formula & symmetry & case & theory & remark & result \\
\hline
ordered Sc0.6Ga0.4N & I-4m2 & - & DFT (r2SCAN) & - & elastic constant C13 136.2 GPa; elastic constant C33 220.6 GPa; elastic constant C44 75.11 GPa; Poisson's ratio (Hill average) 0.336; longitudinal speed of sound in a polycrystal 7.506 km/s; transverse speed of sound in a polycrystal 3.729 km/s \\
RbMgNaTe2 & I-4m2 & - & TM & - & mean electron effective mass 0.22 electron masses \\
ordered Hg0.75Zn0.25Te & Pc & - & WC & - & formation energy -0.17 eV per atom \\
Pu2Pt2Ge & P4/mbm & - & hybrid DFT (HSE06) & not the ground state; doubtful: the cell isn't fully relaxed & net magnetic moment 2.02 μB per atom \\
MgCd2Zn2O5 & I-4m2 & - & MACE-MPA-0 (machine-learned potential) & - & lowest optical phonon at the zone centre (negative if imaginary) 53.91 cm⁻¹ \\
BaIrPb & P4/nmm & under an applied pressure of 8 GPa & OFR2 & - & density of states within about 0.2 eV of the Fermi level 0.697 states/eV per atom \\
TaNb2Mo8 & C2/m & - & DFT-PBEsol & - & formation energy -0.11 eV per atom \\
RhAgP2O8 & C2/m & - & MACE-MPA-0 (machine-learned potential) & without LO-TO splitting & highest zone-center phonon frequency 946 cm⁻¹ \\
K2PdNiH6 & P-3m1 & - & MACE-MPA-0 (machine-learned potential) & - & elastic constant C44 6.84 GPa; Poisson's ratio (Hill average) 0.304 \\
Ti4CuAl & P4/mmm & biaxial ε_∥ = +1.5%, (110) plane & DFT-PBEsol & - & density of states within about 0.2 eV of the Fermi level 0.967 states/eV per atom; energy relative to the unstrained cell 3.006 meV/atom; mean in-plane stress, positive in tension 1.901 GPa \\
Pb4SO3 & P-43m & - & DFT (r2SCAN) & - & density 7.641 g/cm³; mean distance to the nearest neighbour 2.488 Å; lattice constant a 5.824 Å; mean distance from the Pb site to its 4 nearest neighbours 2.533 Å \\
Ta3W3Mo2 & Cmm2 & - & DFT (r2SCAN) & - & calculated band gap 0.00 eV \\